Computed values

When RbMnBO3 (space group P2_13, no. 198) is calculated with r²SCAN, the largest atomic spin magnetic moment is 4.540 Bohr magnetons.